Within r²SCAN, InNOZn (space group Pmc2_1, no. 26) (at 300 K) is found to have a phononic part of the thermal conductivity for heat flow along the crystallographic a axis of 17 W/m·K, a κ_ph ∥ b of 14 W/m·K and a lattice thermal conductivity along the c axis of 18 W/m·K.